Y5Co4Ga3 (Pm, No. 6) was studied in r2SCAN, where its density equals 6.33 g/cm³, its energy above competing phases equals 173 meV/atom, its cohesive energy equals 4.28 eV/atom and its states at Fermi level equals 0.52 per eV per atom.
Ta2WSi4As2 (I4/mmm) (no spin) was studied in r2SCAN+rVV10, where its density equals 10.11 g/cm³, its cohesive energy equals 5.94 eV/atom and its states at Fermi level equals 0.307 per eV per atom.
Within r2SCAN+rVV10, BeSnP2 (P-4m2, No. 115) is found to have a density of 3.95 g/cm³ and a cohesive energy of 3.89 eV/atom.
Hf6Nb2C7 (Fm-3m, No. 225) was studied in r2SCAN, where its density equals 11.56 g/cm³, its energy above competing phases equals 81 meV/atom, its cohesive energy equals 7.86 eV/atom and its states at Fermi level equals 0.34 per eV per atom.
Within r2SCAN, Hf6Ge5 (Ibam, No. 72) is found to have a density of 11.67 g/cm³, an energy above competing phases of 47 meV/atom, a cohesive energy of 5.94 eV/atom and a states at Fermi level of 0.59 per eV per atom.
Mn4GeAs3 (Pm-3m) was studied in r2SCAN, where its density equals 6.11 g/cm³, its energy above competing phases equals 88 meV/atom, its cohesive energy equals 3.47 eV/atom and its states at Fermi level equals 0.29 per eV per atom.
Ti8C4N (R-3m, No. 166) was studied in r2SCAN, where its density equals 4.67 g/cm³, its energy above competing phases equals 15 meV/atom, its cohesive energy equals 6.60 eV/atom and its states at Fermi level equals 0.39 per eV per atom.
Within r2SCAN+rVV10, Cs2ScHfO3N (P2_1/m, No. 11) is found to have a density of 5.98 g/cm³, an energy above competing phases of 52 meV/atom and a cohesive energy of 5.81 eV/atom.